First-principles data

Q: What does PBEsol on HSE06 geometries give for the point defect Sr_{Al} in AlN (charge 0, spin 1/2, about Cs symmetry, nucleus: Al with 4 N at 1.87 to 1.90 Å, 4.48 Å from the atom with the most spin, mean of 2 alike) (remark: the isotropic part lacks core polarization)?
A: The isotropic component of the aluminum-27 hyperfine interaction is 1.18 MHz and the ²⁷Al anisotropic hyperfine constant b (A∥ = a + 2b) is 1.80 MHz.

Q: What does r2SCAN on HSE06 geometries give for interstitial Rh in alpha-Al2O3 [R-3c] (charge 0, spin 1/2, about C1 symmetry, nucleus: Al with 5 O at 1.80 to 1.98 Å, 2.42 Å from the atom with the most spin) (remark: the isotropic part lacks core polarization)?
A: The isotropic component of the aluminum-27 hyperfine interaction is -25.5 MHz and the ²⁷Al anisotropic hyperfine constant b (A∥ = a + 2b) is 0.57 MHz.